DFT results

compound & case & theory & remark & result \\
\hline
wurtzite GaN alloyed with La at 16.7% of the cation sites & (0001)-oriented film at -3% biaxial strain, single Ga$_{40}$La$_8$N$_{48}$ special quasirandom structure, lowest unconstrained polarization-switching path found for 48 formula units & DFT-PBEsol & not checked against measurements & polarisation switching barrier 69.2 meV per formula unit \\
wurtzite GaN alloyed with Er at 33.3% of the cation sites & zero stress, single Ga$_{32}$Er$_{16}$N$_{48}$ SQS, lowest-energy unconstrained switching path found, 48 f.u. reversed & HSE06 on r²SCAN+rVV10 geometries & not checked against measurements & polarisation switching barrier 53.2 meV per formula unit \\
La/W co-substituted Pca2₁ HfO$_2$ (La on 6.25% of cation sites, W on 3.12% of cation sites) & zero stress, single Hf$_{29}$La$_2$WO$_{64}$ SQS, homogeneous polarization switching via the tetragonal phase & DFT-PBEsol & not checked against measurements & polarisation switching barrier 49.8 meV per formula unit; ΔE between final and initial polarization states, E$_{final}$ − E$_{initial}$, with dopants kept on their original sites -9.6 meV per formula unit; half of the polarisation reversal 2P_s along the c-axis 51.6 μC/cm² \\
wurtzite GaN with Mg on 6.25% of the cation sites and compensating vacancies on 2.08% of the N sites & stress-free, one quasi-random Ga45Mg3N47 cell, lowest unconstrained path found for polarization reversal in 48 formula units & DFT-r2SCAN & not checked against measurements & polarisation switching barrier 94.4 meV per formula unit \\
Lu/Ta co-substituted Pca2₁ Hf$_{0.5}$Zr$_{0.5}$O$_2$ (Lu on 12.5% of cation sites, Ta on 12.5% of cation sites) & zero pressure, single Hf$_{12}$Zr$_{12}$Lu$_4$Ta$_4$O$_{64}$ SQS realization, uniform (no nucleation or domain walls) switching via Pbcm with through-plane O displacement past the cations & HSE06 on r²SCAN+rVV10 geometries & not checked against measurements & polarisation switching barrier 172.1 meV per formula unit \\
wurtzite GaN alloyed with B at 16.7% of the cation sites & (0001)-oriented film at -3% biaxial strain, single Ga$_{40}$B$_8$N$_{48}$ special quasirandom structure, lowest unconstrained polarization-switching path found for 48 formula units & DFT-PBEsol & not checked against measurements & polarisation switching barrier 115.0 meV per formula unit \\
zinc- and titanium-codoped wurtzite AlN, with 4.17% and 4.17% of cation sites occupied, respectively & zero external stress, single Al$_{44}$Zn$_2$Ti$_2$N$_{48}$ SQS cell, concerted ferroelectric switching via layered hexagonal geometry & DFT-PBEsol & not checked against measurements & polarisation switching barrier 174.0 meV per formula unit; ΔE between final and initial polarization states, E$_{final}$ − E$_{initial}$, with dopants kept on their original sites 1.8 meV per formula unit; half of the polarisation reversal 2P_s along the c-axis 132.2 μC/cm² \\
polar orthorhombic (Pca21) ZrO2 with La on 6.25% of the cation sites, Si on 3.12% of the cation sites and compensating vacancies on 1.56% of the O sites & stress-free, one quasi-random Zr29La2SiO63 cell, uniform polarization reversal with oxygen crossing the cation planes, through Pbcm & HSE06 on r²SCAN+rVV10 geometries & not checked against measurements & polarisation switching barrier 150.0 meV per formula unit \\
wurtzite ZnO & (0001) film at -2% biaxial strain, lowest unconstrained path found for polarization reversal in 48 formula units & DFT-PBEsol & not checked against measurements & polarisation switching barrier 70.3 meV per formula unit \\
In/Nb co-substituted Pca2₁ Hf$_{0.5}$Zr$_{0.5}$O$_2$ (In on 12.5% of cation sites, Nb on 12.5% of cation sites) & stress-free cell, one SQS of composition Hf$_{12}$Zr$_{12}$In$_4$Nb$_4$O$_{64}$, uniform +P to -P reversal, polar ↔ spacer layers & r²SCAN+rVV10 & not checked against measurements; another path to the same state is lower & polarisation switching barrier 60.8 meV per formula unit \\
polar orthorhombic (Pca21) HfO2 with Mg on 3.12% of the cation sites and compensating vacancies on 1.56% of the O sites & (001) film at +1% biaxial strain, one quasi-random Hf31MgO63 cell, uniform polarization reversal with oxygen crossing the cation planes, through Pbcm & HSE06 on r²SCAN+rVV10 geometries & not checked against measurements & polarisation switching barrier 192.8 meV per formula unit \\
Gd/Nb co-substituted Pca2₁ ZrO$_2$ (Gd on 6.25% of cation sites, Nb on 6.25% of cation sites) & zero stress, single Zr$_{28}$Gd$_2$Nb$_2$O$_{64}$ SQS, lowest-energy unconstrained switching path found, 32 f.u. reversed & HSE06 on r²SCAN+rVV10 geometries & not checked against measurements & polarisation switching barrier 22.6 meV per formula unit \\
polar orthorhombic (Pca21) HfO2 with Ce on 3.12% of the cation sites & stress-free, one quasi-random Hf31CeO64 cell, uniform polarization reversal with the polar and spacer layers swapping roles & DFT (LDA) & not checked against measurements; another path to the same state is lower & polarisation switching barrier 130.1 meV per formula unit \\
magnesium- and hafnium-codoped wurtzite GaN, with 25% and 25% of cation sites occupied, respectively & zero stress, single Ga$_{24}$Mg$_{12}$Hf$_{12}$N$_{48}$ SQS, lowest-energy unconstrained switching path found, 48 f.u. reversed & DFT-r2SCAN & not checked against measurements & polarisation switching barrier 68.5 meV per formula unit \\
orthorhombic Pca2_1 ZrO$_2$ with Gd and Si on 6.25% and 3.12% of the cation sites and compensating V_O on 1.56% of the O sites & zero stress, single Zr$_{29}$Gd$_2$SiO$_{63}$ SQS, homogeneous polarization switching via the tetragonal phase & DFT (LDA) & not checked against measurements & polarisation switching barrier 30.9 meV per formula unit; ΔE between final and initial polarization states, E$_{final}$ − E$_{initial}$, with dopants kept on their original sites 29.8 meV per formula unit; half of the polarisation reversal 2P_s along the c-axis 43.5 μC/cm² \\
wurtzite GaN alloyed with Sc at 50% of the cation sites & (0001)-oriented film at 0% biaxial strain, single Ga$_{24}$Sc$_{24}$N$_{48}$ special quasirandom structure, lowest unconstrained polarization-switching path found for 48 formula units & DFT-r2SCAN & not checked against measurements & polarisation switching barrier 64.6 meV per formula unit \\